r²SCAN predicts that Ta3WNi2 (space group Fmm2) has a V/N of 15 Å3/atom.

r²SCAN gives CsBaHfTaO6 (space group Cmcm) a V/N of 16 Å3/atom.

r2SCAN+rVV10 gives NdRu2Si (space group Cmcm) a V/N of 18 Å3/atom.

r²SCAN predicts that CsRh2Al9 (space group P6/mmm) has a V/N of 20 Å3/atom.